| Crystal | Case | Method | min. d(C–Ir), adsorbate C to surface Ir [angstrom] |
|---|---|---|---|
| CpH adsorbed on bare Ir(111) | coverage 0.98 per nm², intact | vdW-DF2 | 2.19 |